Calculated properties

We ran r2SCAN+rVV10 on an N atom (bonded to 2 C and Zr) of intact adsorbed Zr(NMe2)4 on bare β-Si3N4 (0001) surface (adsorbed at a surface density of 0.67 × 10¹⁴ per cm²) (remark: the surface is metastable, as it has a lower form; partly dissociated, with a bond stretched by over 18%) and found that its bond length N-C is 1.45 Å, its bond length N-Zr is 2.13 Å and its height above the adsorbate-free surface's top heavy atom is 3.2 Å.

When an N atom (in C12H30MoN4; bonded to 2 C and Mo) of reacted Mo(NtBu)2(NMe2)2 (split into C10H24MoN3 (on W) and C2H6N (on W)) on bare (110)-oriented tungsten surface (adsorbed at a surface density of 0.67 × 10¹⁴ per cm²) is calculated with r2SCAN+rVV10 (remark: other products may be lower), the bond length N-C is 1.45 Å, the bond length N-Mo is 1.99 Å and the height above the adsorbate-free surface's top heavy atom is 3.6 Å.

When an N atom (bonded to 2 C, and to Cu of the surface) of intact adsorbed pyridine on bare Cu2O(111) (coverage 0.81 per nm²) is calculated with r2SCAN+rVV10 (remark: another termination may be more stable; the surface is metastable, as it has a lower form; includes a rearrangement of the slab), the bond length N-C is 1.35 Å, the bond length N-Cu (to the surface) is 1.88 Å and the height above the adsorbate-free surface's top heavy atom is 1.3 Å.

When an N atom (bonded to 2 C and Hf, and to Si of the surface) of intact adsorbed HfCp(NMe2)3 on bare (010) surface of NiSi (space group Pnma, b < a and b < c) (adsorbed at a surface density of 0.44 × 10¹⁴ per cm²) is calculated with r2SCAN+rVV10 (remark: the thin slab distorts; the surface is metastable, as it has a lower form), the bond length N-C is 1.48 Å, the bond length N-Hf is 2.26 Å, the bond length N-Si (to the surface) is 1.92 Å and the height above the adsorbate-free surface's top heavy atom is 2.0 Å.